First-principles data

When an interstitial tungsten atom in α-gallium mononitride (charge +3, spin 1/2, about Cs symmetry, nucleus: Ga with 4 N at 1.91 to 2.02 Å, 2.91 Å from the atom with the most spin) is calculated with HSE06 (remark: the isotropic part lacks core polarization), the gallium-69 hyperfine parameter along the principal axis of weakest coupling is 18.1 MHz, the ⁶⁹Ga principal hyperfine coupling constant (second largest in magnitude) is 18.4 MHz and the principal value of A(⁶⁹Ga) with the greatest magnitude is 20.5 MHz.